First-principles data

DFT-r2SCAN run on Sc11Mg9Pd4 (Cmmm) finished: per-atom electron population of the occupied Sc(3d) states = 2.0, DOS-weighted average of E − EF over occupied Sc 3d states = -1.27 eV, per-atom electron population of the occupied Pd(4d) states = 9.3, DOS-weighted average of E − EF over occupied Pd 4d states = -3.74 eV
DFT-r2SCAN run on Ta6VPt (Pm-3) finished: per-atom electron population of the occupied Ta(5d) states = 4.0, DOS-weighted average of E − EF over occupied Ta 5d states = -2.12 eV, per-atom electron population of the occupied V(3d) states = 3.8, DOS-weighted average of E − EF over occupied V 3d states = -1.35 eV, per-atom electron population of the occupied Pt(5d) states = 8.7, DOS-weighted average of E − EF over occupied Pt 5d states = -4.51 eV
DFT-r2SCAN run on Pd4Cu5 (Immm) finished: per-atom electron population of the occupied Pd(4d) states = 9.4, DOS-weighted average of E − EF over occupied Pd 4d states = -2.64 eV, per-atom electron population of the occupied Cu(3d) states = 9.8, DOS-weighted average of E − EF over occupied Cu 3d states = -2.37 eV
r2SCAN+rVV10 run on Sr6CuBi2 (P-62m) finished: per-atom electron population of the occupied Cu(3d) states = 9.9, DOS-weighted average of E − EF over occupied Cu 3d states = -2.45 eV, per-atom electron population of the occupied Bi(6s) states = 1.9, DOS-weighted average of E − EF over occupied Bi 6s states = -10.79 eV, per-atom electron population of the occupied Bi(6p) states = 5.0, DOS-weighted average of E − EF over occupied Bi 6p states = -2.31 eV
r2SCAN+U run on LiCoBO3 (P-1, no. 2) finished: per-atom electron population of the occupied Co(3d) states = 7.2, DOS-weighted average of E − E_VBM over occupied Co 3d states = -2.34 eV, per-atom electron population of the occupied B(2p) states = 1.0, DOS-weighted average of E − E_VBM over occupied B 2p states = -5.06 eV, per-atom electron population of the occupied O(2p) states = 5.1, DOS-weighted average of E − E_VBM over occupied O 2p states = -3.40 eV
DFT-r2SCAN run on RaSrY4O8 (Pmc2_1, no. 26) finished: per-atom electron population of the occupied Y(4d) states = 1.2, DOS-weighted average of E − E_VBM over occupied Y 4d states = -1.88 eV, per-atom electron population of the occupied O(2p) states = 5.1, DOS-weighted average of E − E_VBM over occupied O 2p states = -1.29 eV
DFT-r2SCAN run on MnPtAl (P6_3/mmc, no. 194) finished: per-atom electron population of the occupied Mn(3d) states = 5.5, DOS-weighted average of E − EF over occupied Mn 3d states = -3.21 eV, per-atom electron population of the occupied Pt(5d) states = 9.1, DOS-weighted average of E − EF over occupied Pt 5d states = -4.08 eV, per-atom electron population of the occupied Al(3p) states = 2.5, DOS-weighted average of E − EF over occupied Al 3p states = -3.96 eV
DFT-r2SCAN run on NaAg2BiO4 (P4/nmm, no. 129) finished: per-atom electron population of the occupied O(2p) states = 5.0, DOS-weighted average of E − EF over occupied O 2p states = -3.20 eV